| formula | case | functional | remark | ⁴⁷Ti isotropic hyperfine coupling constant [MHz] | A$_{dip}$(⁴⁷Ti) (A∥ = A$_{iso}$ + 2A_dip) [MHz] |
|---|---|---|---|---|---|
| anatase TiO$_{2}$ | ($\mathrm{H_{i}}$ + $\mathrm{Mg_{Ti}}$) complex, charge 0, spin 1/2, about Cs symmetry, nucleus: Ti with 6 O at 1.84 to 2.06 Å, 2.06 Å from the atom with the most spin, the higher in isotropic coupling's size of 2 such | r²SCAN on HSE06 geometries | this charge is never the stable one; in a test radical the isotropic part was over 25% off the all-electron value | 4.99 | -0.23 |